AlH(CH3)* dissociation into AlH* and CH3* on the Al-terminated θ-CuAl2(001) surface; rev-vdW-DF2; Al-C bond length in the transition state (breaking bond) 2.48 angstrom; abs(ν_imag) at the TS, rigid slab 88 cm^-1; q_Bader(ads) at the TS -0.74 e; zero-point energy correction to the forward activation energy -0.03 eV
AlH3I adsorbate on Cu(111); rev-vdW-DF2 (remark: a bond is so stretched that an adsorbate may be little more than its pieces; some starts fell apart, so it may be short-lived); net adsorbate charge (Bader partitioning of the electron density) -0.04 e; work function change upon adsorption at one adsorbate per 0.9 nm² -0.21 eV; largest harmonic frequency of the adsorbed species 1901 cm^-1